Simulation summary

DFT-r2SCAN predicts that NiB (space group Cmcm) has a θ$_{D}$ from elastic constants of 683.5 K.
DFT-r2SCAN predicts that CaSrGe$_{2}$N$_{2}$ (space group P2$_{1}$/m, monoclinic) (2 + 2 superlattice) has a calculated energy band gap of 0.0 eV.
DFT-r2SCAN gives La2Pd2Ga4SiGe (space group Pmm2) (1 + 1 superlattice) an avg. distance from Ge to its 5 NNs of 2.570 Å.
DFT-r2SCAN predicts that SrAsH (space group R3m) has a stiffness matrix element C33 of 58.04 GPa, a stiffness matrix element C44 of 29.80 GPa, a ν$_{VRH}$ of 0.240, a polycrystalline longitudinal elastic wave velocity v$_{l}$ of 4.088 km s⁻¹, an isotropic aggregate V$_{S}$ of 2.392 km s⁻¹ and a θ$_{D}$ from elastic constants of 280.1 K.
PET-MAD-S 1.6 (machine-learned potential) gives Ag2ScInS4 (space group I-4) (1 + 1 superlattice) a ΔH$_{f}$ of -1.0 eV/atom.
optPBE-vdW gives Ag2ZnGeTe4 (space group I-4) a cell volume per atom of 32 Å³ per atom.
SCAN+rVV10 predicts that Nb2C (space group P-3m1) has a cell volume per atom of 14 Å³ per atom.
EAM (force field) gives Ag$_{2}$AuPt (space group R3m, rhombohedral) a cell volume per atom of 16 Å³ per atom.
DFT-HSE06 predicts that Ni$_{6}$PtMn (space group P4/mmm, tetragonal) (2 + 2 superlattice) has a net magnetization of 1.2 μB/atom.
MACE-MPA-0 (machine-learned potential) predicts that WNi3 (space group P4/mmm) has a stiffness matrix element C44 of 124.4 GPa, a frequency of the highest optical mode at Γ in the computed cell of 239.4 cm^-1, a ν$_{VRH}$ of 0.345, a polycrystalline longitudinal elastic wave velocity v$_{l}$ of 5.154 km s⁻¹, an isotropic aggregate V$_{S}$ of 2.509 km s⁻¹ and a θ$_{D}$ from elastic constants of 364.5 K.
DFT-r2SCAN gives SnCuNiCo (space group Amm2, orthorhombic) (1 + 1 superlattice) a DOS within ~0.4 eV of E$_{F}$ of 0.640 states/eV per atom, an electron spin polarization in an energy window around E$_{F}$ of -40.46 % and a maximum atom-resolved spin moment of 1.452 μ_B.
HSEsol gives monoclinic Cu4Ge2SSe4Te (space group Cm) (superlattice, 1/1 stacking) a median optical transition energy of 3.413 eV.
DFT (LDA) gives Sn$_{2}$In$_{2}$Ir (space group Aea2, orthorhombic) (1 + 1 superlattice) a DOS within ~0.4 eV of E$_{F}$ of 0.478 states/eV per atom.
DFT-PBEsol gives PbPtPdYb (space group P4/mmm, tetragonal) (1 + 1 superlattice) (remark: doubtful: two programs disagree under PBEsol) a cell volume per atom of 19 Å³ per atom.
DFT-r2SCAN predicts that CuMg$_{2}$Sr (space group Cmcm, orthorhombic) has a ΔH$_{f}$ of -0.1 eV/atom.
SevenNet-l3i5+D3(BJ) (machine-learned potential) predicts that chalcopyrite cadmium silicon diarsenide has a cell volume per atom of 24 Å³ per atom.